Computed values

Crystal  Case  Theory  d_NN(As–Te) at q = +1 [Å]  d_NN(As–Te) at q = 0 [Å]  d_NN(As–Te) at q = -1 [Å]
rhombohedral germanium telluride  As in an interstitial position  HSE06  2.51  2.48  2.49